| Crystal | Case | Theory | Ta-Cl distance (bond that the reaction breaks) [Å] | Ta-Cl Mayer bond order (bond that the reaction breaks) | Zn-C distance (bond that the reaction breaks) [Å] | Zn-C Mayer bond order (bond that the reaction breaks) | Ta-C distance (bond that the reaction forms) [Å] | Ta-C Mayer bond order (bond that the reaction forms) |
|---|---|---|---|---|---|---|---|---|
| the reactant complex of the gas-phase ligand exchange Ta(CH3)3Cl2 + Zn(C2H5)2 → Ta(C2H5)(CH3)3Cl + Zn(C2H5)Cl | singlet | ωB97X-D3(BJ) | 2.32 | 1.16 | 1.96 | 0.98 | 4.17 | 0.00 |